First-principles data

- amorphous phase of Hf$_{2}$Si$_{2}$O$_{5}$N$_{2}$, reaction Hf-O + NH3 → Hf-NH2 + H-O of one molecule with one Hf-O bond, at one 2.24 Å bond picked for a low transition state, with the attacked Hf bonded to 6 O, and the leaving O to 1 Si and 2 Hf at angles of 98° and 142° to the bond, with the molecule beside it, before it reacts: r2SCAN+rVV10 (remark: a learned potential made the glass; other bonds change too) net Bader charge of the hafnium atom under attack 2.61 e, AIM charge on the departing oxygen atom -1.52 e, atoms-in-molecules (AIM) net charge of the molecule's nitrogen -1.43 e, QTAIM charge of the transferred H atom 0.49 e